ferroelectric LiTaO3 [R3c], (11-20) surface, 10.4 Å film by DFT-PBEsol -> theoretical smallest direct gap 3.513 eV [lab value: bulk LiTaO3 (R3c): smallest direct gap 4.9 eV (298 K)]
trigonal MgSSeZn [P3m1], (11-20) face, film thickness 6.1 Å by HSE06@PBE -> theoretical smallest direct gap 3.616 eV
monoclinic MoS<sub>6</sub>TaW [Cm] by r²SCAN+D3(BJ) -> volume 18.3 Å³ per atom
trigonal AlB<sub>5</sub>NP<sub>5</sub> [P31m] by DFT-PBE -> hole mass (harmonic mean over directions) 0.384 m_e, energy of mixing from Al6P5N and B6P5N in the P31m structure 123.0 meV/atom
monoclinic C<sub>5</sub>Hf<sub>2</sub>NbTaW [Cm] by DFT-PBEsol -> volume 11.2 Å³ per atom
awaruite (FeNi<sub>3</sub>), H<sub>i</sub><sup>×</sup>, supercell size: 32 atoms by DFT-PBEsol -> largest shift of a host atom 0.032 Å
tetragonal Pb<sub>5</sub>S<sub>2</sub>Se<sub>2</sub>Te [I4mm], (100) face, film thickness 6.5 Å by DFT-PBEsol -> ionization potential 4.45 eV
wurtzite AlP [P6<sub>3</sub>mc], (11-20) face, film thickness 7.7 Å by SevenNet-0 (machine-learned potential) -> surface energy 0.78 J/m²
orthorhombic MoS<sub>8</sub>Ti<sub>3</sub> [Cmmm] by DFT-PBE -> density of states within about 0.4 eV of the Fermi level 0.505 states/eV per atom
rhombohedral Cu<sub>3</sub>Mg<sub>2</sub>Zn [R-3m], V<sub>Zn</sub><sup>×</sup>, supercell size: 24 atoms by DFT-PBE -> mean outward shift of the defect site's first shell of neighbours -0.066 Å, largest shift of a host atom 0.066 Å
HfTiCO [R3m], neutral Hf vacancy, 28-atom cell by rSCAN -> density of states within about 0.4 eV of the Fermi level 0.317 states/eV per atom
monoclinic C<sub>2</sub>GeSi<sub>3</sub> [C2], (100) face, film thickness 10.2 Å by PW91 -> theoretical smallest direct gap 0.213 eV